Simulation summary

| Formula | Space group | Method | Result |
|---|---|---|---|
| Al2PAs | Cm | GFN1-xTB (tight binding) | transverse sound velocity vt of the polycrystalline aggregate 3.271 km s⁻¹; Debye temperature from elastic constants 391.1 K |
| Ta4K8Sb4O23N | P4mm, #99 | r²SCAN | largest on-site spin moment 0.576 μ_B |